Computed values

Q: What does HSE06@PBE give for ordered MgGe0.5Si0.5O3 [R3]?
A: The theoretical lowest direct band-gap energy E_dir is 6.645 eV.

Q: What does LDA give for ordered In0.5Ga0.5AlS3 [P-3m1]?
A: The m_h* (harmonic average over directions) is 0.282 m₀.

Q: What does revPBE give for Li2SO4 [Cmcm]?
A: The m_h* (harmonic average over directions) is 2.319 m₀.

Q: What does LDA give for ordered Ta0.5Nb0.5MoNi6 [Pmm2] (-0.75% equibiaxial strain in (001))?
A: The a-axis lattice constant is 4.925 Å, the b is 8.251 Å, the c-axis lattice parameter is 4.437 Å, the D_calc is 10.78 g/cm3, the mean NN distance is 2.440 Å and the minimum first-shell distance around Ta is 2.463 Å.